PET-OMat-S (machine-learned potential) gives CaMgFe6O10 (space group Amm2, orthorhombic) (remark: doubtful: the cell and its end members may not have kept one structure) a formation energy referenced to the Cmcm phases of CaFe3O5 and MgFe3O5 of 5.284 meV atom⁻¹. PBEsol+DMFT gives AgCo3IrAl3 (space group P4mm, tetragonal) a largest long-lived d-shell local moment in the paramagnetic state of 1.133 μB, a highest instantaneous on-site magnetic moment of the d electrons of 1.695 μB and a quasiparticle mass enhancement factor m*/mb of 2.726. HSE06 gives a neutral H interstitial (H(i)) in rubidium oxide (space group R-3m, rhombohedral) (24-atom simulation cell) a theoretical max. energy gap near EF of 0.303 eV and a theoretical gap between the highest occupied and lowest unoccupied levels of 0.000 eV. PBEsol predicts that Ga2Al2PAs3 (space group Pmm2) has a hole conductivity effective mass (directional harmonic mean) of 0.195 m0, a G_VRH of 42.99 GPa, a VRH Young's modulus of 108.1 GPa, a ν (Hill average) of 0.257, a theoretical Vickers hardness (Hv, empirical model) of 6.492 GPa and a vL (polycrystal) of 5.591 km/s. PBEsol predicts that CaCu4Zn4 (101) (space group I4/m, tetragonal) (3.8 Å slab) has an electron work function of 4.03 eV. rVV10 gives As at the Se position (As(Se)) (site 3 of 4) in Hf3TiSe4Te4 (space group P3m1, trigonal) (on 1 of 12 sublattice sites) a substitutional energy of 1.49 eV. r²SCAN gives a neutral O interstitial in BiSeO3Cl (space group P212121) (24-atom cell, from the pure elements) an E_f of 0.71 eV. r²SCAN gives Pb substituting for Zr (6-fold site) in Zr3AlC2 MAX phase (space group P63/mmc) (1 in 18) an electronic density of states near the Fermi level (within about 0.4 eV) of 0.323 states/eV per atom. rVV10 gives CaGeSeO6 (space group P312, trigonal) (remark: doubtful) a hole conductivity effective mass (directional harmonic mean) of 4.202 m0. LDA+SOC predicts that B at the C position (B(C)) in Ti2CSb (space group R-3m, rhombohedral) (on 1 of 7 sublattice sites) has an electronic density of states near the Fermi level (within about 0.4 eV) of 0.816 states/eV per atom. SevenNet-0+D3(BJ) (machine-learned potential) gives neutral antisite Li on the Nb sublattice (Li(Nb)) in Li2BaNb2O7 (space group I4/mmm, tetragonal) (vs. pure elements, 24 atoms/cell) an E_f of 10.59 eV. HSE06 predicts that Sc2Zn2O5 (10-10) (space group P-3m1, trigonal) (11.0 Å slab) has an ionization energy of 6.56 eV. MACE-MPA-0 (machine-learned potential) gives C8N4H24BrCl (space group P2_1, monoclinic) a Debye temperature ΘD from the average sound velocity of 241.2 K. r²SCAN predicts that Hf5Ga6 (space group Cmmm, orthorhombic) has a lattice parameter along the a axis of 3.831 Å, a unit cell dimension b of 27.41 Å and a lattice parameter c of 3.809 Å. HSE06 gives a thin (110)-oriented layer of SrMnZrN3 (slab thickness of about 9 Å, indexed in the ordered cell, Sr atoms nearest the surface replaced with Pb) a largest atomic spin magnetic moment of 2.854 μB. r²SCAN+SOC predicts that Sc3RuPt2 (10-10) (space group P-3m1, trigonal) (3.9 Å slab) has an electron work function of 3.65 eV.